Computed values

* trigonal Cs₃PrSb₂O₆ (P-3m1): r2SCAN atomic volume 23 Å^3/atom
* monoclinic Ca₃RuO₆ (P2₁/c): r2SCAN computed E_g 0.0 eV
* Sc2TaN3 (Pnma), (101) surface: r2SCAN specific surface energy 1.8 J m-2
* rhombohedral Sr₂CuO₂Cl (R-3m): r2SCAN E_form -2.4 eV per atom
* tetragonal ZrCo₂Si₂ (I4/mmm): PBEsol ρ 6.70 g cm⁻³, decomposition energy ΔE_d (compound minus competing phases) -28 meV atom⁻¹, density of states at the Fermi energy 0.48 per eV per atom
* Y2ZrO5 (Pnma): HSEsol atomic volume 11 Å^3/atom
* Er2Mo2C3 (C2/m), (001) surface: r2SCAN electron work function 4.3 eV
* orthorhombic Mn₅Fe₅Si₆ (Amm2): r2SCAN atomic volume 12 Å^3/atom
* monoclinic BiScSe₃ (P2₁/m): r2SCAN ρ 5.40 g cm⁻³, decomposition energy ΔE_d (compound minus competing phases) 36 meV atom⁻¹, cohesive energy of the solid 3.94 eV per atom
* Ce3GaC (Pm-3m): r2SCAN γ (most stable face and termination) 0.70 J m-2, WF of the most easily formed facet in its most stable termination 2.48 eV
* orthorhombic Ti₃MoC₃ (Cmcm), dilute-limit S incorporation: r2SCAN enthalpy of solution of S substituting for C -0.79 eV, C-site substitutional solution enthalpy of S at solute saturation 1.93 eV, relaxation volume of S on the C site 10.3 Å3
* rhombohedral GdBiTe₃ (R3m): r2SCAN+rVV10 net magnetization 0.0 μ_B/atom
* orthorhombic CsLaCdS₃ (Cmcm): an optimally tuned hybrid (PBE-based) tuned percentage of short-range HF exchange 31.9 %, quadratic spread of the Wannier function used to tune the functional 2.48 Å²
* tetragonal Mg₂Zr₂Ag (I4/mmm), (001) surface plane: the study of adsorption in BEEF-vdW (on RPBE's structures) BEEF-vdW ensemble uncertainty in the H adsorption energy 0.14 eV
* V32C15F (C2), no spin: r2SCAN ρ 5.85 g cm⁻³, cohesive energy of the solid 6.08 eV per atom, density of states at the Fermi energy 0.377 per eV per atom
* cubic CaY₂O₄ (Fd-3m): HSE06 computed direct band gap 5.97 eV
* orthorhombic Ti₁₆Ga₈Ge₁₆Si₈B (Pmm2), no spin: r2SCAN atomic volume 15 Å^3/atom
* tetragonal PrNi₂Si₂ (I4/mmm): r2SCAN G 74 GPa, Young's modulus 187 GPa
* monoclinic Co₂Nb₄S₁₃ (C2/m): r2SCAN+rVV10 atomic volume 19 Å^3/atom
* orthorhombic AuHf₂₃N₁₂ (Pmm2): r2SCAN computed E_g 0.0 eV
* tetragonal Zn₂GeTe₄ (I-42m), (001) surface plane: r2SCAN+rVV10 specific surface energy 0.5 J m-2
* monoclinic Nb₅In₂ (C2/m): r2SCAN computed E_g 0.0 eV
* monoclinic NiPtGe₂ (P2₁/m), (011) surface plane, no spin: r2SCAN specific surface energy 1.1 J m-2
* La2HgO4 (C2/m): r2SCAN E_form -2.8 eV per atom